At the r2SCAN+rVV10 level, monoclinic Ba3CuO2F4 in P21/m shows a calculated least direct gap of 1.84 eV.
According to DFT-r2SCAN, triclinic Fe3Cl8 in P1 has a calculated least direct gap of 1.02 eV.
At the DFT-HSE06 level, monoclinic POF2 in P21 shows a calculated least direct gap of 7.19 eV.
According to DFT-HSE06, Cu2SiSe3 in Imm2 has a calculated least direct gap of 0.66 eV and a density of 5.16 g/cm³. Experimentally, Cu2SiSe3 (β, monoclinic, Cc) has a density of 5.15 g/cm³.